compound  system  functional  remark  result
single N atom inserted into amorphous TaC  mean across models, saddle point controlling the easiest unbounded migration path  r²SCAN  a learned potential made the glass  first-neighbour distance of N 1.57 Å; coordination number of N 3.3
the gas-phase protolysis Ta(CH3)3Cl2 + CH3OH → Ta(CH3O)(CH3)3Cl + HCl  -  ωB97X-D3(BJ)  -  entropy of reaction at 298 K and 1 bar -10.6 J/(mol K); ΔZPVE from reactants to products -9.7 kJ mol⁻¹
C on Si's site with added H near the interface of SiO2 on the polar faces of 4H-SiC  1.4 Å into the 4H-SiC from interface 2, the C face, (000-1), of 4H-SiC against SiO2  HISS  one site in one model; one charge is only metastable; includes a wider rearrangement of the stack; its depth differs with its charge; the same calculation in HSE06 missed its lab check  defect level (+2/+1) above E_V of 4H-SiC -0.24 eV
reaction Sc(MeCp)2* → Sc(MeCp)* + (MeCp)* on Sc/Si-terminated ScSi(010) (axes c < a < b)  -  harmonic transition-state theory on rev-vdW-DF2  this method missed its lab check on barriers; a much lower path may exist; DFT didn't follow the whole path  200 °C forward rate constant, log10(k/s⁻¹) -2.6; 300 °C forward rate constant, log10(k/s⁻¹) 0.2; 400 °C forward rate constant, log10(k/s⁻¹) 2.1; log10 of the backward rate constant in site⁻¹ s⁻¹ at 300 °C and unit coverages 6.9